DFT results

Formula & Space group & Method & Remark & Result \\
\hline
Pn$\bar{3}$m Cu$_{2}$O(110) with a Pa$\bar{3}$ MgTe$_{2}$(110) overlayer & - & r2SCAN+rVV10 & - & W$_{sep}$ 1.30 J m⁻²; smallest cross-interface atomic separation 1.97 angstrom; interface dipole Δ 0.314 eV \\
P4$_{2}$/mnm TiO$_{2}$(100) with a Fm$\bar{3}$m NaF(100) overlayer & - & r2SCAN+rVV10 & - & W$_{sep}$ 0.219 J m⁻²; smallest cross-interface atomic separation 2.68 angstrom; interface dipole Δ -0.181 eV \\
R$\bar{3}$m Bi$_{2}$Se$_{3}$(0001) with a F$\bar{4}$3m ZnTe(111)B overlayer & - & r2SCAN+rVV10 with HSE06 band edges & - & VBO (ZnTe relative to Bi$_{2}$Se$_{3}$) -0.136 eV; CBO (ZnTe relative to Bi$_{2}$Se$_{3}$) 1.68 eV \\
F$\bar{4}$3m InP(110) with an Imma Zn$_{2}$SnO$_{4}$(010) [spinel (110)] overlayer & - & r2SCAN+rVV10 with HSE06 band edges & - & VBO (Zn$_{2}$SnO$_{4}$ relative to InP) -1.48 eV; CBO (Zn$_{2}$SnO$_{4}$ relative to InP) -0.0509 eV \\
MoSeS/PdSe$_{2}$ van der Waals heterostructure & - & r2SCAN+rVV10 with HSE06 band edges & this method failed a lab check: barrier for holes & VBO (PdSe$_{2}$ relative to MoSeS) 0.290 eV \\
tetragonal Li$_{2}$NiSn$_{2}$ & I4$_{1}$/amd & r²SCAN & - & magnetization M 0.00 μ_B/atom \\
I4/mmm Sr$_{3}$Ti$_{2}$O$_{7}$(001) with a Pnma CuSbS$_{2}$(001) overlayer & - & r2SCAN+rVV10 with HSE06 band edges & - & VBO (CuSbS$_{2}$ relative to Sr$_{3}$Ti$_{2}$O$_{7}$) 0.427 eV; CBO (CuSbS$_{2}$ relative to Sr$_{3}$Ti$_{2}$O$_{7}$) -1.39 eV \\
Pm$\bar{3}$m RbHgF$_{3}$(110) with a R$\bar{3}$m CdCN$_{2}$(01$\bar{1}$2) overlayer & - & r2SCAN+rVV10 with HSE06 band edges & - & VBO (CdCN$_{2}$ relative to RbHgF$_{3}$) 1.45 eV; CBO (CdCN$_{2}$ relative to RbHgF$_{3}$) 2.83 eV \\